amorphous InGaZnO4 (cooled at 270 K/ps), O vacancy (charge +1; the missing O was bonded to 1 In and 2 Zn; nearest metals Zn at 1.9 Å, Zn at 2.0 Å, In at 2.7 Å, Ga at 3.6 Å and Zn at 3.6 Å) | r2SCAN (remark: not checked against measurements; a learned potential made the glass; this form is never the stable one in HSE06) | standard deviation of the full EPR spectrum due to In, Ga and H hyperfine splittings 11.6 mT | square root of the second central moment of the full EPR spectrum due to In, Ga and H hyperfine interactions without the nucleus contributing most 9.5 mT | spin participation ratio (as a fraction of a cell of about 170 atoms) 0.052
amorphous indium gallium oxide with an atomic In:Ga ratio of 1:5, interstitial H (charge 0; as H on metal; nearest metals Ga at 2.1 Å, Ga at 2.2 Å, Ga at 2.9 Å, Ga at 2.9 Å and In at 3.1 Å) | r2SCAN (remark: not checked against measurements; a learned potential made the glass; the structure isn't a minimum in HSE06; this form is never the stable one in HSE06) | standard deviation of the full EPR spectrum due to In, Ga and H hyperfine splittings 21.2 mT | square root of the second central moment of the full EPR spectrum due to In, Ga and H hyperfine interactions without the nucleus contributing most 7.2 mT | spin participation ratio (as a fraction of a cell of about 180 atoms) 0.020
a-In–Ga–Zn–O with cation ratio In:Ga:Zn = 1:3:6, interstitial H (charge 0; as H on metal; nearest metals Ga at 1.8 Å, Ga at 2.5 Å, Zn at 2.7 Å, Zn at 3.1 Å and Zn at 3.3 Å) | r2SCAN (remark: not checked against measurements; a learned potential made the glass; this form is never the stable one in HSE06) | standard deviation of the full EPR spectrum due to In, Ga and H hyperfine splittings 20.2 mT | square root of the second central moment of the full EPR spectrum due to In, Ga and H hyperfine interactions without the nucleus contributing most 12.2 mT | spin participation ratio (as a fraction of a cell of about 150 atoms) 0.043
a-In–Ga–Zn–O with cation ratio In:Ga:Zn = 2:1:2, O vacancy (charge +1; the missing O was bonded to 2 In and 1 Zn; nearest metals In at 2.0 Å, In at 2.1 Å, Zn at 2.3 Å, Zn at 2.9 Å and Ga at 3.6 Å) | r2SCAN (remark: not checked against measurements; a learned potential made the glass; it may ionize in a larger cell; this form is never the stable one in HSE06) | standard deviation of the full EPR spectrum due to In, Ga and H hyperfine splittings 198.8 mT | square root of the second central moment of the full EPR spectrum due to In, Ga and H hyperfine interactions without the nucleus contributing most 75.6 mT | spin participation ratio (as a fraction of a cell of about 160 atoms) 0.100
amorphous gallium zinc oxide with an atomic Ga:Zn ratio of 1:1, O vacancy (charge +1; the missing O was bonded to 1 Ga and 3 Zn; nearest metals Zn at 1.9 Å, Zn at 2.0 Å, Zn at 2.1 Å, Ga at 2.1 Å and Ga at 3.2 Å) | LAK on r2SCAN geometries (remark: not checked against measurements; a learned potential made the glass; this form is never the stable one in HSE06) | standard deviation of the full EPR spectrum due to In, Ga and H hyperfine splittings 2.9 mT | square root of the second central moment of the full EPR spectrum due to In, Ga and H hyperfine interactions without the nucleus contributing most 2.5 mT | spin participation ratio (as a fraction of a cell of about 160 atoms) 0.065
a-In–Ga–Zn–O with cation ratio In:Ga:Zn = 1:2:1, O vacancy holding two H (charge +1; as H2; the missing O was bonded to 2 In, 1 Ga and 1 Zn; nearest metals Zn at 2.3 Å, In at 2.3 Å, In at 2.5 Å, Ga at 2.5 Å and In at 3.3 Å) | HSE06 on r2SCAN geometries (remark: not checked against measurements; a learned potential made the glass; this form is never the stable one in HSE06) | standard deviation of the full EPR spectrum due to In, Ga and H hyperfine splittings 152.0 mT | square root of the second central moment of the full EPR spectrum due to In, Ga and H hyperfine interactions without the nucleus contributing most 44.2 mT | spin participation ratio (as a fraction of a cell of about 170 atoms) 0.068
amorphous Ga-Zn oxide (Ga:Zn = 1:2), O vacancy (charge +1; the missing O was bonded to 1 Ga and 2 Zn; nearest metals Ga at 1.7 Å, Zn at 2.0 Å, Zn at 2.3 Å, Ga at 3.2 Å and Ga at 3.5 Å) | r2SCAN (remark: not checked against measurements; a learned potential made the glass; this form is never the stable one in HSE06) | standard deviation of the full EPR spectrum due to In, Ga and H hyperfine splittings 71.7 mT | square root of the second central moment of the full EPR spectrum due to In, Ga and H hyperfine interactions without the nucleus contributing most 0.9 mT | spin participation ratio (as a fraction of a cell of about 160 atoms) 0.047
amorphous gallium zinc oxide with an atomic Ga:Zn ratio of 1:5, O vacancy holding one H (charge 0; as H on metal; the missing O was bonded to 1 Ga and 3 Zn; nearest metals Ga at 1.7 Å, Zn at 2.0 Å, Zn at 2.0 Å, Zn at 2.2 Å and Zn at 3.1 Å) | HSE06 on r2SCAN geometries (remark: not checked against measurements; a learned potential made the glass; this form is never the stable one in HSE06) | standard deviation of the full EPR spectrum due to In, Ga and H hyperfine splittings 64.4 mT | square root of the second central moment of the full EPR spectrum due to In, Ga and H hyperfine interactions without the nucleus contributing most 1.4 mT | spin participation ratio (as a fraction of a cell of about 150 atoms) 0.045